monoclinic InGaBAlP4 [Pm, monoclinic], -3.6% uniaxial strain along [001]; GFN1-xTB (tight binding); lowest zone-center optical phonon frequency (negative if imaginary): 32.68 cm-1